DFT results

gamma-GaSe (space group R3m), +2% biaxial strain in the (0001) plane by PBE+D3(BJ) → E_strain 6.035 meV atom⁻¹, mean in-plane stress (negative in compression) 2.033 GPa
PdPt₃Ge₂Si₂ (space group Pm), +1.5% biaxial strain in the (010) plane, other dimensions held by PET-MAD-S 1.6 (machine-learned potential) → E_strain 6.935 meV atom⁻¹, mean in-plane stress (negative in compression) 4.545 GPa
ZnMgNF (space group P6̄m2), -3% biaxial strain in the (0001) plane by SevenNet-0 (machine-learned potential) → E_strain 18.38 meV atom⁻¹, mean in-plane stress (negative in compression) -8.390 GPa
zinc-blende mercury selenide, +3% biaxial strain in the (001) plane by DFT-PBEsol → E_strain 5.680 meV atom⁻¹, mean in-plane stress (negative in compression) 1.060 GPa
GaTlSeTe (space group R3m), +2.4% shear strain between [1-100] and [0001] by PBE+D3(BJ) → E_strain 0.814 meV atom⁻¹, shearing stress 0.377 GPa
Mo₃W₄ (space group Fmm2), +2% uniaxial strain along [010] by PET-MAD-S 1.6 (machine-learned potential) → E_strain 5.624 meV atom⁻¹, applied uniaxial stress (σ > 0 for tension) 5.679 GPa
ordered CdSe₀.₇₅S₀.₂₅ (space group Pm3̄m), +2% biaxial strain in the (001) plane, other dimensions held by DFT-PBEsol → E_strain 8.241 meV atom⁻¹, mean in-plane stress (negative in compression) 3.087 GPa
willemite-II Si3N4 (space group I-43d), +2% uniaxial strain along [111], other dimensions held by PET-OMAD-S (machine-learned potential) → E_strain 6.111 meV atom⁻¹, applied uniaxial stress (σ > 0 for tension) 10.09 GPa